First-principles data

We ran LDA on B2 TiRu [Pm-3m, No. 221] (uniaxial strain ε = -0.75% along [111]) and found that its theoretical band-gap energy is 0.00 eV. Experiment gives unstrained TiRu (B2, Pm-3m) a band gap of 0 eV (a metal, no gap).
When CaPdAl2Ge [I4mm] is calculated with HISS, the mean atomic volume is 18.9 Å^3/atom.
When Fe7Ir [I4/mmm] is calculated with SevenNet-0 (machine-learned potential) (remark: without LO-TO splitting), the highest phonon wavenumber at q = 0 (without LO–TO splitting) is 227 1/cm.
When ordered SrTe0.75S0.25 [Pm-3m, No. 221] (uniaxial strain ε = -1% along [001]) is calculated with GGA-PBEsol, the E_strain is 1.054 meV atom⁻¹ and the axial stress under uniaxial loading (tensile positive) is -0.955 GPa.
When Sr2IrPt3In4 [P-4m2] (on the lattice of Sr2IrPt3Al4) is calculated with LDA (remark: doubtful), the density of states within about 0.2 eV of the Fermi energy is 0.389 states/eV per atom.
We ran r²SCAN on Rb2TlTb3S6 [C2/m, No. 12] (external pressure of 0.5 GPa) and found that its maximum site-projected spin moment is 5.809 μB.
We ran revPBE0 on Ge3Si3N8 [C2] and found that its theoretical min. direct gap is 5.587 eV.
We ran r²SCAN on Ta2W4Mo [R-3m] (-2.4% uniaxial strain along [0001]) and found that its mean atomic volume is 16.3 Å^3/atom.
We ran GGA-PBEsol on B2 AgSc [Pm-3m] (+1% biaxial strain in the (001) plane, other dimensions held) (remark: without LO-TO splitting) and found that its highest phonon wavenumber at q = 0 (without LO–TO splitting) is 160 1/cm.
When SrPdP [P63/mmc, No. 194] is calculated with vdW-DF-cx, the density of states within about 0.2 eV of the Fermi energy is 0.652 states/eV per atom.
When Nb3Mo2Cu [P4/mmm, No. 123] is calculated with GGA-PBEsol (remark: without LO-TO splitting), the highest phonon wavenumber at q = 0 (without LO–TO splitting) is 243 1/cm.
We ran HSE on CaMgZr2O6 [Pmn21, No. 31] and found that its theoretical min. direct gap is 5.735 eV.
When ScNbRu [Pmmm, No. 47] is calculated with r²SCAN, the mean atomic volume is 17.3 Å^3/atom.
We ran HSE on Nb4W2CoCu [R-3m, No. 166] and found that its theoretical band-gap energy is 0.00 eV.
We ran Tersoff (force field) on ordered Ge0.875Si0.125 [P-4m2, No. 115] (+2% [100] uniaxial strain, lateral dimensions fixed) and found that its E_strain is 4.378 meV atom⁻¹ and its axial stress under uniaxial loading (tensile positive) is 3.109 GPa.
We ran LDA on AgCdSbS4 [I-4] (remark: doubtful: it relaxed to a cell whose proportions differ from the given one's by over 8%) and found that its C44 is 23.32 GPa, its polycrystalline Poisson's ratio ν (Hill average) is 0.332, its longitudinal wave velocity of the polycrystalline aggregate is 3.200 km/s, its S-wave velocity of the polycrystalline material is 1.605 km/s and its elastic Debye temperature θD is 187.5 K.
When Li2CP2 [I4/mmm] is calculated with AM05 (remark: doubtful), the electron effective mass m* is 0.33 m_e.
We ran MACE-MPA-0+D3(BJ) (machine-learned potential) on Sr2Sc2O5 [P4/mmm, No. 123] ((100) in-plane biaxial strain of -2.25%) and found that its E_strain is 4.709 meV atom⁻¹ and its average in-plane normal stress (+ tensile, − compressive) is -2.794 GPa.
We ran GGA-PBEsol on Pt3S3TeSe2 [Cm] (+0.8% biaxial strain in the (001) plane) and found that its cell parameter a is 11.97 Å, its length of lattice vector b is 3.732 Å, its c is 8.346 Å, its mass density is 8.704 g/cm3, its mean nearest-neighbour (NN) spacing is 2.436 Å and its shortest S nearest-neighbour distance is 2.349 Å.
When Ti2Co [I4/mcm, No. 140] is calculated with PET-OMat-S (machine-learned potential) (remark: doubtful: the cell is unstable against strain in DFT), the C11 is 153.6 GPa, the C12 is 161.7 GPa, the C13 is 99.45 GPa, the C33 is 167.7 GPa and the C44 is 18.41 GPa.
We ran r²SCAN on TaWV2C4 [C2/m] and found that its mean atomic volume is 9.9 Å^3/atom.
We ran HSE on Mg2RuH6 [Fm-3m, No. 225] (external pressure of 12 GPa) and found that its mean atomic volume is 7.0 Å^3/atom.
We ran r²SCAN on Sr3HfTiO7 [I4mm] and found that its cell parameter a is 4.018 Å, its c is 20.58 Å, its mass density is 6.011 g/cm3, its mean nearest-neighbour (NN) spacing is 2.133 Å, its shortest Ti nearest-neighbour distance is 1.925 Å and its longest Ti–neighbour distance in the first coordination sphere is 2.009 Å.
When KScSeTe [R3m, No. 160] is calculated with PET-MAD-S 1.6 (machine-learned potential), the bulk modulus K is 29 GPa.
When CS2 [Cmce, No. 64] (external pressure of 4 GPa) is calculated with HSE06+D3, the theoretical min. direct gap is 3.238 eV.
We ran r²SCAN on FeZrF6 [P4/mmm] (P4/mmm order with 67% unlike pairs) and found that its magnetization M is 0.50 μB/atom.
When HfTaV2O6 [R3, No. 146] (external pressure of 15 GPa) is calculated with HSE, the magnetization M is 0.10 μB/atom.
When PuO2 [I41/amd, No. 141] is calculated with GGA-PBEsol, the mass density is 9.217 g/cm3, the mean nearest-neighbour (NN) spacing is 2.182 Å, the cell parameter a is 4.231 Å, the c is 11.11 Å and the average distance from the Pu site to its 6 nearest neighbors is 2.202 Å. Experimentally, PuO2 (fluorite, Fm-3m) has a density of 11.45 g/cm³.
When MnPb2 [I4/mcm, No. 140] is calculated with r²SCAN (remark: not the ground state; doubtful), the mean atomic volume is 25.0 Å^3/atom.
When Sr2Ta2O7 [C2/m, No. 12] is calculated with r²SCAN, the elastic Debye temperature θD is 274.7 K.
We ran LDA on Fe6GaTl [P4/mmm, No. 123] ((001) in-plane biaxial strain of -0.75%) and found that its E_strain is 0.638 meV atom⁻¹ and its average in-plane normal stress (+ tensile, − compressive) is -1.084 GPa.
When MgAg2SnTe4 [Ama2] is calculated with SCAN, the theoretical band-gap energy is 0.19 eV.